- Sc3Si5 (P-62m): isotropic Eliashberg theory in r2SCAN isotropic Migdal–Eliashberg critical temperature 2.0 K
- BaSe2S (P-421m, No. 113): r²SCAN shear modulus G 19 GPa, tensile modulus 48 GPa